copper dialuminide (CuAl2) in I4/mcm, pair of substitutional titanium (replacing aluminum) and interstitial hydrogen atoms, θ phase structure, 96-site supercell, 1.87 Å apart, sharing 2 host neighbours, H beside 2 Al by r²SCAN -> shortest H-Al distance 1.75 Å